Simulation summary

CH2N adsorbed on the Mo(111) surface was studied in rev-vdW-DF2, where its minimum bond length from adsorbed-species carbon to surface molybdenum equals 2.24 Å, its minimum bond length from adsorbed-species nitrogen to surface molybdenum equals 2.07 Å, its internal C-H bond length of the adsorbate equals 1.10 Å and its internal C-N bond length of the adsorbate equals 1.40 Å.
An O atom (bonded to 2 Ga and 2 Zn; 2.45 Å from the defect) at an O vacancy (charge +2; the missing O was bonded to 4 Ga; nearest metals Ga at 1.9 Å, Ga at 2.1 Å, Ga at 2.2 Å, Ga at 2.4 Å and Ga at 3.6 Å) in amorphous Ga-Zn mixed oxide with a molar Ga-to-Zn ratio of 5:1 was studied in DFT-r2SCAN (remark: not checked against measurements; a learned potential made the glass; without the cell's charged background, about 0.2 eV higher per unit of positive charge; with the core hole its sign may differ), where its initial-state O 1s core-level binding energy shift relative to the O average in the defect-free film equals 0.73 eV and its O 1s binding energy shift without final-state effects, relative to the same atom in the absence of the defect equals 0.64 eV.
[Al(H2O)6]^3+ + C3H6NO2^- <=> [Al(C3H7NO2)(OH)(H2O)4]^2+ + H2O (aqueous) (ligand, in any protonation state: L-alaninate) was studied in ωB97M-V/SMD//B3LYP-D4 with no outer waters (remark: this method missed its lab check; the method's mean absolute error on like measurements is 8.1 log units), where its base-10 logarithm of the binding constant K at 25 °C equals 19.3 and its ΔrG° at 25 °C equals -110.0 kJ/mol.
Within r²SCAN+rVV10, ethanethiol adsorbed on methylated amorphous SiO2 (a model of SiOCH), with 2.8 Si-CH3 and 1.4 OH per nm² (1.45 nm² cell) (remark: one patch of a glass that a learned potential made; the slab may have a lower form) is found to have a shortest S–H distance between the molecule and the surface (S in the molecule, H in the surface) of 2.31 Å and a net Bader charge of the adsorbed molecule of 0.04 e.
A defect pair of a Sn monovacancy and a H interstitial defect in rutile SnO2 (space group P4_2/mnm) (charge -2, spin 1/2, about C1 symmetry, nucleus: Sn with 6 O at 2.05 to 2.08 Å, 4.0 Å from the atom with the most spin) was studied in PBEsol on HSE06 geometries, where its spin-up minus spin-down electron count in the atom's Voronoi cell equals -0.001 electrons.
Within scalar-relativistic r²SCAN, the Ag–Ir pair (neutral atoms, isolated) (lowest-lying state found, central collision (b = 0), energy in the centre-of-mass frame) (remark: not checked against measurements; lacks spin-orbit coupling, which matters here) is found to have a r_min(E = 1 eV) of 1.986 Å, a r_min(E = 3 eV) of 1.893 Å, a r_min(E = 10 eV) of 1.710 Å, a r_min(E = 30 eV) of 1.483 Å and a r_min(E = 100 eV) of 1.217 Å.
Within r²SCAN+rVV10, TiO2 (brookite, 16 f.u.) with Ga-for-Ti substitution (×2) and O vacancy (×1) (lowest-energy configuration found, zero stress, space group P1) (remark: not checked against measurements; the brookite cell's phonons weren't tested) is found to have an average Ga–ligand bond length of 1.918 Å, an effective coordination number (ECN) of gallium of 4.9, an average Ti–ligand bond length of 1.938 Å and an effective coordination number (ECN) of titanium of 5.7.
The band of the O-H stretch of hydrogen-bonded OH bonded to two Al (the higher in wavenumber of 2 such; one mode per cell) at the reacting site after the step O-H* + SiMe3(NMe2) → O-SiMe3* + HNMe2 on hydroxylated α-Al2O3(0001) slab bearing 15.3 bridging OH per square nanometer of surface (supercell cross-section 1.4 nm²) was studied in rev-vdW-DF2 (remark: not checked against measurements; the product may have lower forms), where its infrared band strength per cell for out-of-plane polarisation equals 0.5 km/mol.
A surface W atom (bonded to 10 W, and to C and Co of the adsorbate; level with the adsorbate-free surface's top heavy atom) beside the adsorbed product of the step CoCp(CO)2 → Co(C5H5)(CO)* + CO* on bare W(110) surface (surface coverage 0.88 nm⁻²) was studied in r²SCAN+rVV10 (remark: the product may have lower forms), where its min. W-W bond distance equals 2.65 Å, its d_max(W–W) equals 3.24 Å, its surface–adsorbate W–C bond length equals 2.24 Å and its surface–adsorbate W–Co bond length equals 2.45 Å.
Within RPBE//r²SCAN+rVV10, the reaction MoOCl4 → MoOCl3* + Cl* (dissociative adsorption) on pristine Ru(0001) surface (periodic surface cell, 1.01 nm²) (remark: not checked against measurements) is found to have a reaction energy at the most stable site found, from separated reactants to product of -2.65 eV.
Within rev-vdW-DF2, an ordered monolayer of the amine C4H11N (R-NH2 → RNH2*, R = butyl) on bare monoclinic ZrO2(-111) substrate (4.51 molecules/nm², 2 per cell) is found to have a number of gauche torsions along the tails, Ng of 0 per cell, a mean molecule–substrate bond count of 1 per molecule and an average N–Zr bond length (molecule–surface) of 2.44 Å.
Within r²SCAN+rVV10, an unsupported (112) nanosheet comprising 12 cationic layers of t-HfO2 (P42/nmc) (pristine surface, fixed symmetry, indexed using lattice parameters 3.6, 3.6 and 5.2 Å) (remark: not checked against measurements) is found to have a bulk energy of the parent phase with respect to monoclinic P21/c bulk of 127.8 meV per cation.
Hf0.5Zr0.5O2 in the polar orthorhombic Pca2_1 structure with Y replacing 6.25% and Ga replacing 6.25% of the cations, charge-balanced by vacancies on 3.12% of the O sites (stress-free, one Hf14Zr14Y2Ga2O62 SQS, monodomain, 1 = long axis, 3 = polarization direction with fluorite as the nonpolar reference) was studied in r²SCAN+rVV10 (remark: not checked against measurements), where its piezoelectric modulus d33 equals -1.3 pm/V, its piezoelectric modulus d31 equals 0.5 pm/V, its piezoelectric modulus d32 equals -4.6 pm/V, its piezoelectric modulus d15 equals 0.2 pm/V, its piezoelectric modulus d24 equals 9.7 pm/V and its effective piezoelectric coefficient d33,f of a clamped film along c equals -2.73 pm/V.
phenol adsorbed on bare Si(100), with buckled dimers (p(2×2)) (0.85 intact molecules per nm²) was studied in r²SCAN+rVV10, where its slab deformation energy equals 0.46 eV, its energy cost of distorting the adsorbate from its free geometry to its adsorbed geometry equals 2.43 eV, its interaction energy of adsorbate and substrate frozen in their adsorbed geometries equals -4.56 eV and its ΔEc,nl on adsorption (nonlocal dispersion term) equals -0.38 eV.
Within r²SCAN-D4/SMD//B3LYP-D4 with no outer waters, the aqueous complexation reaction [Ni(H2O)6]2+ + C2H3N = [Ni(C2H3N)(H2O)5]2+ + H2O (ligand, in any protonation state: acetonitrile) (remark: the same calculation in ωB97M-V/SMD missed its lab check; the method's mean absolute error on like measurements is 8.8 log units) is found to have a base-10 logarithm of the binding constant K at 25 °C of 0.9.
Within rev-vdW-DF2, H2O* → OH* + H* on Rh(111) precovered with 9.9 CO/nm² (cell cross-section 1.01 nm^2) (remark: not checked against measurements) is found to have a reaction energy for separately adsorbed reactants and products of 0.79 eV.
Within ωB97M-V/SMD//B3LYP-D4, the Si-Si bond-breaking attack of HF2⁻(aq) on the Si(SiH3)2(OH)-SiH3 cluster model of silicon (1 further explicit water, etchant at 1 mol/L, associative path) (remark: this method missed its lab check; the change with temperature is unreliable; rough, as its top isn't a saddle; with so few waters the separated reactants lie too high, so the etchant seems too reactive) is found to have a largest free energy barrier at 80 °C measured from the reactants or any preceding minimum of 83.3 kJ/mol and a log10 k (Eyring, per bond, k in s⁻¹, 80 °C, 1 M etchant) of 0.5.
An O atom (bonded to 2 In and 2 Zn at 2.00 to 2.21 Å) in reduced-density amorphous InGaZnO4 (ρ = 5.53 g cm⁻³) (defect-free, melt-quenched sample 6) was studied in DFT-r2SCAN (remark: such values missed their lab check; a learned potential made the glass), where its electric quadrupole coupling constant C_Q of the O-17 nucleus equals 2.30 MHz and its electric field gradient asymmetry parameter equals 0.68.
one Fe atom on free-standing monolayer h-BN with a six-atom hole (one ring) was studied in r²SCAN+rVV10 (remark: this method missed its lab check), where its Eb at the lowest-energy site, relative to the free atom (positive = bound) equals 5.18 eV, its energy of the Fe atom at its global minimum site, bulk Fe as reference equals -0.29 eV and its energy of the most strongly bound site measured from the adatom state on the pristine sheet equals -4.78 eV.
gaseous GeHI (name: iodogermylene) was studied in CCSD(T)//ωB97X-D3(BJ) (remark: not checked against measurements), where its first adiabatic ionization energy equals 8.94 eV and its AEA equals 1.54 eV.
wurtzite AlN co-doped with 12.5% Mg and 12.5% Zr on the cation sublattice, with the dopants filling adjacent basal planes one after another (single-domain configuration, supercell of Al36Mg6Zr6N48, σij = 0 for all components) was studied in DFT (LDA) (remark: not checked against measurements), where its e33 equals 1.46 C/m2, its e31 equals -0.53 C/m2, its e15 equals -0.50 C/m2 and its piezoelectric modulus e31,f of a laterally clamped film equals -1.09 C/m2.
the W–Tl pair (neutral atoms, isolated) (lowest-lying state found, central collision (b = 0), energy in the centre-of-mass frame) was studied in scalar-relativistic Hartree-Fock (remark: not checked against measurements; lacks spin-orbit coupling, which matters here), where its r_min(E = 1 eV) equals 2.422 Å, its r_min(E = 3 eV) equals 2.201 Å, its r_min(E = 10 eV) equals 1.910 Å, its r_min(E = 30 eV) equals 1.615 Å and its r_min(E = 100 eV) equals 1.295 Å.
Within LAK on r²SCAN geometries, an O atom (bonded to 2 In and 2 Zn; 2.78 Å from the defect) at an O vacancy holding one H (charge -1; as H on metal; the missing O was bonded to 2 In and 2 Zn; nearest metals In at 1.3 Å, In at 1.7 Å, In at 2.8 Å, Zn at 3.8 Å and Ga at 3.8 Å) in In-Ga-Zn oxide (amorphous, 3:1:2 metal atomic ratio) (remark: such values missed their lab check; a learned potential made the glass; metals trap two of the electrons, and in HSE06 such forms are almost never as stable as charge +1) is found to have an electric quadrupole coupling constant C_Q of the O-17 nucleus of 0.74 MHz.
tetragonal Zr2Si (space group I4/mcm) was studied in TASK (remark: not checked against measurements), where its ballistic-limit conductance per cross-sectional area, current crossing the (001) plane equals 0.534 ×10¹⁵ S/m², its ballistic-limit conductance per cross-sectional area, current crossing the (100) plane equals 0.286 ×10¹⁵ S/m², its ballistic-limit conductance per cross-sectional area, current crossing the (110) plane equals 0.282 ×10¹⁵ S/m², its ballistic-limit conductance per cross-sectional area, current crossing the (101) plane equals 0.463 ×10¹⁵ S/m², its ballistic-limit conductance per cross-sectional area, current crossing the (111) plane equals 0.422 ×10¹⁵ S/m² and its average Sharvin conductance per unit area over all plane orientations equals 0.387 ×10¹⁵ S/m².